Computed values

Formula, Space group, Case, Theory, Result
Cu₂Sb, -, "(100) film, ≈8-Å-thick layer", DFT (r2SCAN), N(E) within ~0.2 eV of E_F 0.365 states/eV per atom
Sb2S3, R-3m, "sheet, 1 layer", DFT (LDA), IP 6.1 eV